Calculated properties

[r2SCAN] CaN2 (space group I4/mmm): maximum local moment m_max = 0.25 Bohr magnetons, net magnetization = 0.00 T, abs(P(E_F)) = 0.00 %, energy of the lowest non-ferromagnetic order relative to the ferromagnetic state = -43 meV per magnetic atom